bare (1̄11)-oriented monoclinic HfO₂ surface, one impact of a neutral 35 eV Ar atom, incident along the normal, aimed at a point 0.1 Å from the highest atom, which is O, on a line that passes 0.10 Å from O at the top and 1.82 Å from Hf 0.9 Å below the top, slab at 0 K, depths below the host's highest atom, negative above it by r2SCAN molecular dynamics (remark: one trajectory, not a mean) => projectile kinetic energy at 57.4 fs 0.29 eV, projectile kinetic energy at 98 fs 0.39 eV, projectile kinetic energy at 137.3 fs 0.64 eV, projectile kinetic energy at 171 fs 0.71 eV, projectile kinetic energy at 205.6 fs 0.70 eV
a-TiO₂ with a surface OH coverage of 4.1 per nm², reaction O-H* + hexyne → O-(hexyne·H)* (hexyne = 3-hexyne), surface cell area 1.46 nm², p = 10 Pa by transition-state theory on rev-vdW-DF2//r2SCAN+rVV10 (remark: this method missed its lab check on sticking probabilities; one patch of a glass that a learned potential made; the saddle may be that of another motion) => Arrhenius parameter Ea for the rate constant from the adsorbed state at 250 °C 0.87 eV, log10 k_fwd (k_fwd in s⁻¹, adsorbed reactant) at 250 °C 3.2, log10(k_rev/s⁻¹) at 250 °C 2.7, log10 of forward reaction events per site per second at 250 °C, disregarding the reverse reaction -2.4
SiH₄ on the clean rutile GeO₂(110) surface, coverage 0.93 per nm², reacted: split into SiH3 (on O) and H (on Ge), 1 Si-H bond opened by HSE06-D3//r2SCAN+rVV10 (remark: not checked against measurements; depends on the slab's thickness; other products may be lower) => reactive adsorption energy from the gas (negative if exothermic) -1.97 eV
ZnInGaO₄ in R3m, titanium atom occupying an indium lattice site (Ti_{In}) by DD-RSH-CAM (remark: this method missed its lab check on levels) => ZPL for capture of a valence-band hole (initial charge state 0) 3.87 eV, relaxation energy E_rel (hole capture, initial charge 0) 1.22 eV, mean phonon energy Eph for capture of a hole by the 0 charge state 67 meV, lower bound on the Huang–Rhys factor S for hole capture in charge state 0 18.2, classical barrier height Eb for nonradiative h⁺ capture at q = 0 1.43 eV, emission peak energy for radiative hole capture in charge state 0 2.64 eV
the gas-phase dissociation AlH(nBu)⁻ → Al(nBu) + H⁻ by ωB97M-V//ωB97X-D3(BJ) (remark: not checked against measurements) => E_diss at 0 K 2.18 eV
clean Si(001)-2×1 with one Ge atom at the nearest top-layer site of the same type, not bonded to the site, reaction SiH3CH3(g) → SiH2CH3* + H* (dissociative adsorption) at the two atoms of one dimer (bare Si and bare Si), surface supercell of 2.36 nm² by HSE06-D3(BJ)//r2SCAN+rVV10 (remark: not checked against measurements) => ΔE_ads before reaction (negative if bound) -0.77 eV, E_rxn (product vs. separated reactants) -2.40 eV
(131) ScSi surface in Cmcm, outer planes as cut: Sc/Si/Si/Sc at depths of 0.0/0.3/0.4/0.7 Å, axes: 4.0 × 9.9 × 3.7 Å by optB88-vdW//rev-vdW-DF2 (remark: not checked against measurements) => γ_surf 1.59 J/m²
a-InGaZnO (In:Ga:Zn = 5:1:3) with one O atom replaced by N, O site with Ga–O = 1.79 Å, Zn–O = 1.88 Å and In–O = 2.10 Å before defect formation by HSE06 (remark: a learned potential made the glass; not checked against measurements, and a related check on crystals missed; one site in one model) => (+/−) defect level above the top of the valence band 2.12 eV
Zr-doped layered hexagonal Al₀.₇₅Sc₀.₂₅N with charge-compensating cation vacancies (Zr on 18.8%, vacancies on 6.25% of cation sites), layers held flat, zero stress, one Al₂₄Sc₁₂Zr₉N₄₈ special quasirandom structure (SQS) by PBEsol (remark: not checked against measurements) => energy referenced to the wurtzite polymorph 21.0 meV per formula unit
OH-terminated amorphous Al₂O₃ (7.2 OH nm⁻²), band of the Al-O stretch of OH bonded to Al (mixed with the motion of the slab's own bonds; one mode per cell) at the reacting site before the step O-H* + SiMe3(NMe2) → O-SiMe3* + HNMe2, simulation cell of 1.1 nm² by rev-vdW-DF2 (remark: one small patch, and a learned potential made the glass) => average bond length for the stretching mode 1.729 Å
the gas-phase dissociative ionization e⁻ + CuCl(py) → CuCl + pyridine⁺ + 2 e⁻, py: pyridine by B2GP-PLYP-D3(BJ)//ωB97X-D3(BJ) (remark: not checked against measurements) => reaction threshold energy from thermochemistry at 0 K 11.19 eV
the reaction HCOOH* + O* → HCOO* + OH* on Mo(111) by rev-vdW-DF2 (remark: not checked against measurements) => reaction energy relative to isolated adsorbed species, without coadsorbate interactions -0.44 eV
a 3-atom Sn cluster on Cu(111), unreacted with the surface by r2SCAN+rVV10 (remark: this method missed its lab check) => energy of the heaped or upright form less the flat-lying form 1.39 eV
bond scission of adsorbed CFC(O)O that gives CC(O)O* and F* on iridium (111) by r2SCAN+rVV10//rev-vdW-DF2 (remark: not checked against measurements) => reaction energy relative to isolated adsorbed species, without coadsorbate interactions -0.07 eV
reaction Ni(Cp)* → Ni* + (Cp)* on Si-terminated NiSi2(111) by optB88-vdW//rev-vdW-DF2 (remark: the same calculation in rev-vdW-DF2 missed its lab check) => intrinsic activation energy of the surface step, from the adsorbed reactant 0.49 eV
gas-phase reaction SiH₃O⁻ → SiH₃ + O⁻, parent molecule: siloxy radical by ωB97M-V//ωB97X-D3(BJ) (remark: not checked against measurements) => E_diss at 0 K 6.35 eV